Computed values

With r²SCAN, we obtain for the N interstitial in W2C (P-31m) (another low site, N takes a site of C and pushes that atom out, N next to 6 W and 1 C, host C displaced off the lattice sites, 0.23 Å from the nearest ideal C site) a shortest N-W distance of 2.08 Å and a shortest N-C distance of 2.57 Å.